Computed values

According to r2SCAN, a Zn atom (bonded to 4 O; 3.62 Å from the defect) at an O vacancy holding two H (charge +2; as one H on metal and a hydroxyl; the missing O was bonded to 1 In, 1 Ga and 1 Zn; nearest metals Ga at 1.8 Å, Zn at 2.1 Å, In at 2.1 Å, Ga at 3.0 Å and Zn at 3.6 Å) in amorphous multicomponent oxide with In, Ga and Zn cations in a mole ratio of 2:1:1 (remark: such values missed their lab check; a learned potential made the glass; includes a lasting rearrangement of the glass) has a ⁶⁷Zn quadrupole coupling constant (C_Q) of -35.4 MHz and a η_Q of 0.56.

At the r2SCAN with semicore states level, a Zn atom (bonded to 4 O at 1.88 to 2.10 Å) in amorphous multicomponent oxide with In, Ga and Zn cations in a mole ratio of 2:2:1 (pristine, quenched model 3) (remark: such values missed their lab check; a learned potential made the glass) shows a ⁶⁷Zn quadrupole coupling constant (C_Q) of -21.4 MHz.

According to HSE06 on r2SCAN geometries, a Zn atom (bonded to 4 O; 2.53 Å from the defect) at an O vacancy holding two H (charge +2; as one H on metal and a hydroxyl; the missing O was bonded to 2 In and 1 Ga; nearest metals Ga at 1.8 Å, In at 2.1 Å, In at 3.0 Å, Ga at 3.7 Å and Ga at 3.7 Å) in non-crystalline InGaZnO₄ (remark: such values missed their lab check; a learned potential made the glass) has a ⁶⁷Zn quadrupole coupling constant (C_Q) of -32.2 MHz.

At the HSE06 on r2SCAN geometries level, a Zn atom (bonded to 4 O; 2.85 Å from the defect) at an O vacancy holding one H (charge +1; as H on metal; the missing O was bonded to 1 In and 2 Zn; nearest metals Zn at 1.8 Å, Zn at 1.9 Å, In at 2.8 Å, Zn at 2.8 Å and Zn at 3.3 Å) in amorphous multicomponent oxide with In, Ga and Zn cations in a mole ratio of 1:1:2 (remark: such values missed their lab check; a learned potential made the glass) shows a ⁶⁷Zn quadrupole coupling constant (C_Q) of -11.3 MHz.